Simulation summary

Task: estimate the PBEsol result for the band of the O-H stretch of hydrogen-bonded OH bonded to Hf and Si (the higher in wavenumber of 2 such; one mode per cell) at the reacting site after the step O-H* + HfCl4 → O-HfCl3* + HCl on α-quartz SiO2(10-10) with 7.6 vicinal silanols per nm² (1.3 nm² cell) (remark: the product may have lower forms).
Answer: average bond length for the stretching mode 0.993 Å

Task: estimate the rev-vdW-DF2 result for the band of the Hf-N stretch of NH2 bonded to Hf (one mode per cell) at the reacting site before the step N-HfCl2(NH2)* + NH3 → N-HfCl(NH2)2* + HCl (earlier: HfCl4 binds at N-H and loses Cl as HCl, then NH3 replaces the grafted group's Cl with NH2, releasing HCl) on β-Si3N4(0001) covered with NH2 (6.0 nm⁻²) and NH (6.0 nm⁻²) (1.5 nm² cell).
Answer: average bond length for the stretching mode 2.119 Å